Calculated properties

One impact of a neutral 50 eV Ar atom on α-Al2O3(0001) surface with 15.3 nm⁻² bridging OH groups (normal incidence, impact parameter 1.44 Å to H (0.8 Å above the top) and 0.95 Å to O (at the top), slab at 0 K, depths below the host's highest atom, negative above it) was studied in r2SCAN molecular dynamics (remark: one trajectory, not a mean), where its depth of the projectile (at 25.1 fs) equals -0.11 Å, its depth of the projectile (at 32 fs) equals 0.54 Å, its depth of the projectile (at 114.1 fs) equals 1.12 Å, its depth of the projectile (at 177.3 fs) equals -0.69 Å, its depth of the projectile (at 211.5 fs) equals -1.89 Å and its depth of the projectile (at 260.9 fs) equals -3.72 Å.
One impact of a neutral 25 eV Ar atom on α-quartz SiO2(0001) with 9.7 geminal silanols per nm², after 9.7 exchanges per nm² of OH for F (incident along the normal, aimed at a point 0.1 Å from the highest Si atom, on a line that passes 0.91 Å from F 1.3 Å above the top and 0.10 Å from Si at the top, slab at 0 K, depths below the host's highest atom, negative above it) was studied in r2SCAN molecular dynamics (remark: one trajectory, not a mean), where its depth of the projectile (at 1.2 fs) equals -4.43 Å, its depth of the projectile (at 7.1 fs) equals -3.78 Å, its depth of the projectile (at 13 fs) equals -3.14 Å, its depth of the projectile (at 20.4 fs) equals -2.42 Å, its depth of the projectile (at 29.8 fs) equals -1.78 Å and its depth of the projectile (at 44.2 fs) equals -1.34 Å.
Within r2SCAN molecular dynamics, one impact of a neutral 50 eV Ar atom on pristine (100) facet of MgO (normal incidence, on a line 1.09 Å from O and 1.11 Å from Mg, both at the top, slab at 0 K, depth measured down from the highest host atom, negative above it) (remark: one trajectory, not a mean) is found to have a depth of the projectile (at 0.8 fs) of -3.87 Å, a depth of the projectile (at 5 fs) of -3.22 Å, a depth of the projectile (at 9.2 fs) of -2.57 Å, a depth of the projectile (at 13.4 fs) of -1.92 Å, a depth of the projectile (at 17.8 fs) of -1.28 Å and a depth of the projectile (at 21.9 fs) of -0.77 Å.
One impact of a neutral 75 eV Ar atom on (2×1)-reconstructed silicon (100) surface with one fluorine atom bonded to each dimer atom (impinging along the normal 0.1 Å from the top atom (F), path 0.11 Å from F raised 1.5 Å above the top and 0.60 Å from Si at the top, 0 K substrate, snapshot at maximum force on the projectile) was studied in r2SCAN molecular dynamics (remark: the slab is thin for this impact; one trajectory, not a mean), where its depth of the projectile (below the host's highest atom, negative above it) equals -2.30 Å.
One impact of a neutral 50 eV Ar atom on β-Si3N4(0001) functionalized with 6.0 Si–H bonds per nm² and 6.0 NH per nm² (target at 0 K, bombarded at normal incidence, line of incidence 0.10 Å from H (0.6 Å above the surface) and 0.53 Å from N (0.2 Å deep), depth zero at the highest host atom, negative on the vacuum side) was studied in r2SCAN molecular dynamics (remark: one trajectory, not a mean), where its depth of the projectile (at 24.1 fs) equals -0.44 Å, its depth of the projectile (at 31.8 fs) equals 0.14 Å, its depth of the projectile (at 97.2 fs) equals 0.86 Å, its depth of the projectile (at 151.9 fs) equals -0.53 Å, its depth of the projectile (at 185.1 fs) equals -1.59 Å and its depth of the projectile (at 232.1 fs) equals -3.20 Å.
One impact of a neutral 25 eV Ar atom on bare anatase TiO2(101) (normal incidence, aimed 0.1 Å from the highest Ti atom, on a line passing 1.58 Å from O at the top and 0.10 Å from Ti 0.9 Å below the top, slab at 0 K, depth measured below the host's highest atom, negative above it) was studied in r2SCAN molecular dynamics (remark: one trajectory, not a mean), where its depth of the projectile (at 45.8 fs) equals -0.71 Å, its depth of the projectile (at 62.7 fs) equals -1.21 Å, its depth of the projectile (at 79.3 fs) equals -1.73 Å, its depth of the projectile (at 96 fs) equals -2.25 Å and its depth of the projectile (at 114.4 fs) equals -2.82 Å.
Within r2SCAN molecular dynamics, one impact of a neutral 25 eV Ar atom on fluorinated monoclinic HfO2(-111), with 18.3 F per nm², after adding 6.1 HF per nm² (projectile launched perpendicular to the surface, aimed to miss hydrogen 2.2 Å deep by 1.12 Å and oxygen 2.9 Å deep by 0.58 Å, 0 K substrate, depths taken from the highest host atom, negative above it) (remark: one trajectory, not a mean) is found to have a depth of the projectile (at 307.7 fs) of -1.22 Å.
One impact of a neutral 5 eV Cl atom on bare Ru(0001) (incident along the normal, on a line that passes 0.77 Å from Ru at the top and 1.30 Å from Ru 2.0 Å below the top, slab at 0 K, depths below the host's highest atom, negative above it) was studied in r2SCAN molecular dynamics (remark: one trajectory, not a mean), where its depth of the projectile (at 61 fs) equals -1.90 Å, its depth of the projectile (at 73.5 fs) equals -2.29 Å, its depth of the projectile (at 131.1 fs) equals -3.16 Å, its depth of the projectile (at 190.3 fs) equals -2.40 Å, its depth of the projectile (at 238.2 fs) equals -1.74 Å and its depth of the projectile (at 369 fs) equals -2.71 Å.